DFT results

With DFT (r2SCAN), we obtain for CsK2Br3(0 1 0) surface (Immm, No. 71) (10.3 Å film) an electron affinity of 1.06 eV.

With r²SCAN+SOC, we obtain for Cu4InSn2Bi (Pmm2, No. 25) (remark: doubtful: it includes the strain energy of another functional's geometry) a formation energy of 0.05 eV/atom.

With DFT (PBEsol), we obtain for Cu7Al3(1 1 0) surface (C2/m, No. 12) (3.6 Å film) (remark: doubtful: the cells may differ in a second way, such as a distortion that only some of them made, so their differences needn't come from the stated change) a surface energy of 1.67 J/m2.

Calculations on Sn substituting for Zn (site 3 of 4) in Mg3RhZn8 (R3m) (3.12% Sn) with DFT (LDA) yield a density of states within about 0.4 eV of the Fermi level of 0.247 states/eV per atom.

With r²SCAN+D3(BJ), we obtain for a two-dimensional crystal of W2S2SeTe (Cm, No. 8) (1 layer) (remark: doubtful) an electron affinity of 4.04 eV.

Calculations on Nb8In (I4/mmm, No. 139) with DFT (PBEsol) yield a calculated band gap of 0.00 eV.

Calculations on Co3Cu(11-20) surface (R-3m, No. 166) (4.9 Å film) with DFT (PBEsol) yield a density of states within about 0.2 eV of the Fermi level of 0.977 states/eV per atom and a largest spin moment on one atom of 1.846 μB.

Calculations on Zr4In2N (I41/amd, No. 141) with OFR2 (remark: doubtful: it includes the strain energy of another functional's geometry) yield a formation energy of -0.83 eV/atom.